DFT results

tin(IV) bromide (SnBr4) [P21/c, No. 14] by r²SCAN + SOC -> r2SCAN gap with the coupling 2.78 eV
InBeCl3 [C2/m, No. 12] by r²SCAN + SOC -> r2SCAN gap with the coupling 3.35 eV
Mg3NF3 [Pm-3m, No. 221] by r²SCAN + SOC -> r2SCAN gap with the coupling 4.47 eV
HfSc3Tl3S8 [R-3m, No. 166] by r²SCAN + SOC -> r2SCAN gap with the coupling 1.09 eV
Nb3TeI7 [P3m1, No. 156] by r²SCAN + SOC -> r2SCAN gap with the coupling 0.56 eV
LaTa2O5N [Pc] by r²SCAN + SOC -> r2SCAN gap with the coupling 2.71 eV
claudetite II (arsenic trioxide) by r²SCAN + SOC -> r2SCAN gap with the coupling 3.67 eV [expt.: band gap 4.0 eV (monoclinic)]
MgSr2Te3 [Pnma, No. 62] by r²SCAN + SOC -> r2SCAN gap with the coupling 1.93 eV
Bi2Mg2Sr [C2/m, No. 12] by r²SCAN + SOC -> r2SCAN gap with the coupling 0.00 eV
ZrSrSi2O7 [P21/c, No. 14] by r²SCAN + SOC -> r2SCAN gap with the coupling 5.52 eV
Cs2K3TlBr6 [C2/m] by r²SCAN + SOC -> r2SCAN gap with the coupling 3.97 eV
ScAg2NaBr6 [R3, No. 146] by r²SCAN + SOC -> r2SCAN gap with the coupling 2.46 eV
C2H10GaN [C2/c] by r²SCAN + SOC -> r2SCAN gap with the coupling 5.67 eV
GaScZn3O6 [R3m, No. 160] by r²SCAN + SOC -> r2SCAN gap with the coupling 2.12 eV
Na2YScO4 [P2/m] by r²SCAN + SOC -> r2SCAN gap with the coupling 4.62 eV
Na2C3O2 [C2/c] by r²SCAN + SOC -> r2SCAN gap with the coupling 4.00 eV
C11H12N2O2 [P-1, No. 2] by r²SCAN + SOC -> r2SCAN gap with the coupling 3.58 eV
C11H19NO8 [P21, No. 4] by r²SCAN + SOC -> r2SCAN gap with the coupling 3.77 eV
SnCa2I6 [P-31m, No. 162] by r²SCAN + SOC -> r2SCAN gap with the coupling 2.89 eV
Na3Cs2Br5 [C2/m, No. 12] by r²SCAN + SOC -> r2SCAN gap with the coupling 4.62 eV
Sc2GeBr2 [R-3m, No. 166] by r²SCAN + SOC -> r2SCAN gap with the coupling 0.00 eV
AgLaSrS3 [Pnma, No. 62] by r²SCAN + SOC -> r2SCAN gap with the coupling 2.03 eV
LaBaO2I [P21/m, No. 11] by r²SCAN + SOC -> r2SCAN gap with the coupling 4.14 eV
CoBiSeO6 [P-31c, No. 163] by r²SCAN + SOC -> r2SCAN gap with the coupling 1.48 eV